DFT results

Task: estimate the r²SCAN result for Ho2Si2O7 [#62].
Answer: electron effective mass along the b axis 0.43 m_e, electron effective mass along c 0.47 m_e and electron effective mass along a 0.48 m_e

Task: estimate the r²SCAN result for Sr4MnN4 [P-1].
Answer: me* (20° from a*) 0.87 m_e, electron effective mass at 19° from the b axis 2.2 m_e and effective mass of electrons at an angle of 5° to the normal of the ab plane 4.5 m_e

Q: What does r²SCAN give for LiBrF4 [#15]?
A: The effective mass of electrons at an angle of 29° to the normal of the ab plane is 1.5 m_e, the electron effective mass along the b axis is 2.0 m_e and the electron m* at 10° relative to [10−1] is 4.2 m_e.

Task: estimate the r²SCAN result for Li4TaN3 [#73].
Answer: electron effective mass along a 0.54 m_e, electron effective mass along c 1.4 m_e and electron effective mass along the b axis 7.2 m_e

Task: estimate the r²SCAN+rVV10 result for Rb2TeI2Br4 [#139].
Answer: me* (∥ ab) 0.42 m_e and electron effective mass along c 0.26 m_e

Task: estimate the r²SCAN result for stannite silver zinc tin sulfide.
Answer: me* (∥ ab) 0.15 m_e and electron effective mass along c 0.22 m_e

Q: What does r²SCAN+rVV10 give for Na3Sr2EuBiP2 [#38]?
A: The electron effective mass along a is 0.10 m_e, the electron effective mass along c is 0.52 m_e and the electron effective mass along the b axis is 0.70 m_e.

Q: What does r²SCAN give for Li-natrolite (Li2Al2Si3O10·2H2O)?
A: The electron effective mass along c is 0.53 m_e, the electron effective mass along a is 0.55 m_e and the electron effective mass along the b axis is 0.55 m_e.

Q: What does r²SCAN+rVV10 give for LiBaNpSe3 [#63]?
A: The electron effective mass along a is 0.30 m_e, the electron effective mass along c is 0.57 m_e and the electron effective mass along the b axis is 0.58 m_e.

Task: estimate the r²SCAN+rVV10 result for Ba3Bi2Te2S4 [#166].
Answer: me* (∥ ab) 0.19 m_e and electron effective mass along c 5.7 m_e

Task: estimate the r²SCAN result for YHf2F11 [Ibam].
Answer: electron effective mass along the b axis 1.1 m_e, electron effective mass along a 1.4 m_e and electron effective mass along c 1.6 m_e

Q: What does r²SCAN+rVV10 give for C19H31ClN2O [#1]?
A: The me* along [111] is 7.4 m_e, the electron m* at 12° relative to [1−10] is 21 m_e and the electron m* at 14° relative to [11−1] is 45 m_e.

Task: estimate the r²SCAN result for KNaCrO4 [#156].
Answer: me* (∥ ab) 6.7 m_e and electron effective mass along c 19 m_e

Q: What does r²SCAN+U give for Sr2LaV3O9 [#12]?
A: The electron m* at 14° relative to [101] is 0.86 m_e, the electron effective mass in a direction tilted 20 degrees from the c axis is 2.3 m_e and the electron effective mass along the b axis is 2.4 m_e.

Q: What does r²SCAN give for Li2MgPdO4 [#10]?
A: The electron effective mass along the b axis is 1.1 m_e, the electron effective mass in a direction tilted 5 degrees from the c axis is 1.4 m_e and the me* (5° from a*) is 2.0 m_e.

Q: What does r²SCAN+rVV10 give for NaTlNpCl6 [#163]?
A: The me* (∥ ab) is 24 m_e and the electron effective mass along c is 45 m_e.